crystal	symmetry	case	functional	remark	result
diamond cubic elemental silicon	-	substitutional iron atom, defect charge -1, spin moment 1 μ_B, 1×10²⁰ defects per cm³, phonon-electron scattering not included	HSE06 (partly with r2SCAN force constants) + T-matrix and Boltzmann transport	the same calculation in r2SCAN missed its lab check on dopants that give free carriers; leaves out scattering by the defect's spin or reorientation; rough, as its electronic state depends on the k-points	phonon thermal conductivity k_ph at room temperature for a Casimir length of 20 nm 12.3 W/m·K; phonon thermal conductivity k_ph at room temperature for a Casimir length of 100 nm 21.7 W/m·K; phonon thermal conductivity k_ph at room temperature for a Casimir length of 1000 nm 29.0 W/m·K
4H-carborundum	P63mc	molybdenum interstitial defect, 4H phase, neutral defects at a density of 1×10^20 cm^-3	r2SCAN + T-matrix and Boltzmann transport	this method missed its lab check	in-plane (⊥ c) lattice thermal conductivity at room temperature 149 W/m·K; c-axis lattice thermal conductivity κ_L at room temperature 136 W/m·K
IGZO (ZnInGaO4)	R3m	arsenic on the indium site, ordered structure, charge state +2, phonon-carrier scattering neglected, defect concentration 1×10²⁰ cm⁻³, directionally averaged	HSE06 (partly with r2SCAN force constants) + T-matrix and Boltzmann transport	the same calculation in r2SCAN missed its lab check on dopants that give free carriers; the defect's scattering is probably a little low; the real, disordered material conducts heat much less well	κ_L (300 K, defect IFC perturbation only) 22.0 W/m·K
c-boron nitride	-	oxygen interstitial defect, charge-neutral	r2SCAN + T-matrix and Boltzmann transport	this method missed its lab check	phononic thermal conductivity at room temperature with 1 × 10¹⁷ defects per cubic centimeter 813 W/m·K; lattice thermal conductivity at room temperature for a defect concentration of 1 × 10¹⁸ cm⁻³ 800 W/m·K; κ_lat(300 K) at a defect concentration of 1×10¹⁹ cm⁻³ 704 W/m·K; 300 K lattice thermal conductivity at a defect density of 1E20 cm-3 417 W/m·K; lattice thermal conductivity (LTC) with 1 × 10^21 defects/cm^3 at room temperature 171 W/m·K
bromellite (beryllium monoxide)	-	magnesium on the beryllium site, charge state -2, free-carrier scattering neglected, defect concentration 1 × 10²⁰ cm⁻³, directionally averaged	r2SCAN + T-matrix and Boltzmann transport	this method missed its lab check on dopants that give free carriers; the defect's scattering is probably a little low	phonon thermal conductivity k_ph at room temperature for a Casimir length of 20 nm 33.4 W/m·K; phonon thermal conductivity k_ph at room temperature for a Casimir length of 100 nm 56.1 W/m·K; phonon thermal conductivity k_ph at room temperature for a Casimir length of 1000 nm 72.9 W/m·K
gallium(III) antimonide-I	-	hydrogen on the antimony site, net charge -2, off-centre H in the optimised geometry, akin to an interstitial with an adjacent vacancy, scattering by mobile carriers omitted	HSE06 (partly with r2SCAN force constants) + T-matrix and Boltzmann transport	the same calculation in r2SCAN missed its lab check on dopants that give free carriers; the defect's scattering is probably a little low; rough, as it's largely extrapolated to long waves; from a small supercell, whose images affect the defect strongly; rough, as an atom is too loosely held to be harmonic	lattice thermal conductivity (LTC) with 1 × 10^21 defects/cm^3 at room temperature 2.78 W/m·K
rock-salt magnesium monoxide	-	silver on the magnesium site, defects of charge -1 at 1 × 10²⁰ cm⁻³, no scattering by free electrons or holes	r2SCAN + T-matrix and Boltzmann transport	this method missed its lab check on dopants that give free carriers; the defect's scattering is probably a little low	κ_L (300 K, defect IFC perturbation only) 42.2 W/m·K
diamond (carbon)	-	substitutional palladium atom, q = -1, 2S = 3, no scattering by free electrons or holes	PBEsol (partly with r2SCAN force constants) + T-matrix and Boltzmann transport	the same calculation in r2SCAN missed its lab check on dopants that give free carriers; leaves out scattering by the defect's spin or reorientation; from a small supercell, whose images affect the defect strongly	phononic thermal conductivity at room temperature with 1 × 10¹⁷ defects per cubic centimeter 2280 W/m·K; lattice thermal conductivity at room temperature for a defect concentration of 1 × 10¹⁸ cm⁻³ 2130 W/m·K; κ_lat(300 K) at a defect concentration of 1×10¹⁹ cm⁻³ 1500 W/m·K; 300 K lattice thermal conductivity at a defect density of 1E20 cm-3 506 W/m·K
β-Si3N4	P63/m	interstitial As, charge +2, 1 unpaired electron, no free-carrier scattering, 1e20 defects/cm³, averaged over directions	r2SCAN + T-matrix and Boltzmann transport	this method missed its lab check on dopants that give free carriers; the defect's scattering is probably a little low; leaves out scattering by the defect's spin or reorientation; this method makes the pure crystal's conductivity far too high; rough, as an atom is too loosely held to be harmonic	phonon thermal conductivity k_ph at room temperature for a Casimir length of 20 nm 20.8 W/m·K; phonon thermal conductivity k_ph at room temperature for a Casimir length of 100 nm 46.5 W/m·K; phonon thermal conductivity k_ph at room temperature for a Casimir length of 1000 nm 86.8 W/m·K
β-gallium sesquioxide	C2/m	lanthanum on the gallium site, oct. Ga site, uncharged, direction-averaged	PBEsol (partly with r2SCAN force constants) + T-matrix and Boltzmann transport	the same calculation in r2SCAN missed its lab check	phononic thermal conductivity at room temperature with 1 × 10¹⁷ defects per cubic centimeter 17.0 W/m·K; lattice thermal conductivity at room temperature for a defect concentration of 1 × 10¹⁸ cm⁻³ 16.8 W/m·K; κ_lat(300 K) at a defect concentration of 1×10¹⁹ cm⁻³ 15.8 W/m·K; 300 K lattice thermal conductivity at a defect density of 1E20 cm-3 11.6 W/m·K; lattice thermal conductivity (LTC) with 1 × 10^21 defects/cm^3 at room temperature 5.17 W/m·K
wurtzite gallium mononitride	P63mc	boron on the nitrogen site, q = +4, B relaxed into a vacancy–B_i-like complex, phonon–electron scattering omitted, n_def = 1 × 10^20 cm^-3, directional avg.	r2SCAN + T-matrix and Boltzmann transport	this method missed its lab check on dopants that give free carriers; the defect's scattering is probably a little low; rough, as a distortion around the defect is nearly unstable	κ_L (300 K, defect IFC perturbation only) 52.1 W/m·K
diamond-cubic Ge	Fd-3m	Al on Ge's site, charge -1, no free-carrier scattering, 1e20 defects/cm³	HSE06 (partly with r2SCAN force constants) + T-matrix and Boltzmann transport	the same calculation in r2SCAN missed its lab check on dopants that give free carriers	phonon thermal conductivity k_ph at room temperature for a Casimir length of 20 nm 8.09 W/m·K; phonon thermal conductivity k_ph at room temperature for a Casimir length of 100 nm 17.4 W/m·K; phonon thermal conductivity k_ph at room temperature for a Casimir length of 1000 nm 32.1 W/m·K
wurtzite AlN	P63mc	Re on Al's site, charge +2, 2 unpaired electrons, no free-carrier scattering, 1e20 defects/cm³	r2SCAN + T-matrix and Boltzmann transport	this method missed its lab check on dopants that give free carriers; the defect's scattering is probably a little low; leaves out scattering by the defect's spin or reorientation	in-plane (⊥ c) lattice thermal conductivity at room temperature 100 W/m·K; c-axis lattice thermal conductivity κ_L at room temperature 103 W/m·K
alpha-aluminum(III) oxide	R-3c	nitrogen on the oxygen site, q = +5, N relaxed off-site to a vacancy–interstitial-like geometry, no electron–phonon scattering, defect density 1e20 cm⁻³	r2SCAN + T-matrix and Boltzmann transport	this method missed its lab check on dopants that give free carriers; the defect's scattering is probably a little low	in-plane (⊥ c) lattice thermal conductivity at room temperature 25.2 W/m·K; c-axis lattice thermal conductivity κ_L at room temperature 25.7 W/m·K
zinc-blende gallium monoarsenide	-	gadolinium on the gallium site, neutral defects at 1e20 cm⁻³	HSE06 (partly with r2SCAN force constants) + T-matrix and Boltzmann transport	the same calculation in r2SCAN missed its lab check; from a small supercell, whose images affect the defect strongly	phonon thermal conductivity k_ph at room temperature for a Casimir length of 20 nm 5.52 W/m·K; phonon thermal conductivity k_ph at room temperature for a Casimir length of 100 nm 9.99 W/m·K; phonon thermal conductivity k_ph at room temperature for a Casimir length of 1000 nm 14.9 W/m·K
zinc-blende Ge0.5Si0.5	-	nitrogen interstitial defect, ordered approximant, net defect charge -1 e, 1×10²⁶ defects/m³, e-ph scattering omitted	r2SCAN + T-matrix and Boltzmann transport	this method missed its lab check on dopants that give free carriers; the real, disordered material conducts heat much less well	phonon thermal conductivity k_ph at room temperature for a Casimir length of 20 nm 7.77 W/m·K; phonon thermal conductivity k_ph at room temperature for a Casimir length of 100 nm 15.9 W/m·K; phonon thermal conductivity k_ph at room temperature for a Casimir length of 1000 nm 28.9 W/m·K
bixbyite In2O3	Ia-3	Pt on In's site, S6-symmetric In site, charge +1, no free-carrier scattering	PBEsol (partly with r2SCAN force constants) + T-matrix and Boltzmann transport	the same calculation in r2SCAN missed its lab check on dopants that give free carriers; the defect's scattering is probably a little low	phononic thermal conductivity at room temperature with 1 × 10¹⁷ defects per cubic centimeter 12.8 W/m·K; lattice thermal conductivity at room temperature for a defect concentration of 1 × 10¹⁸ cm⁻³ 12.8 W/m·K; κ_lat(300 K) at a defect concentration of 1×10¹⁹ cm⁻³ 12.7 W/m·K; 300 K lattice thermal conductivity at a defect density of 1E20 cm-3 12.0 W/m·K; lattice thermal conductivity (LTC) with 1 × 10^21 defects/cm^3 at room temperature 8.55 W/m·K
zinc-blende boron monophosphide	F-43m	carbon on the boron site, defects of charge +1 at 1 × 10²⁰ cm⁻³, no scattering by free electrons or holes	r2SCAN + T-matrix and Boltzmann transport	this method missed its lab check on dopants that give free carriers	phonon thermal conductivity at room temperature with the defect's mass mismatch but unchanged force constants 472 W/m·K; κ_L (300 K, defect IFC perturbation only) 448 W/m·K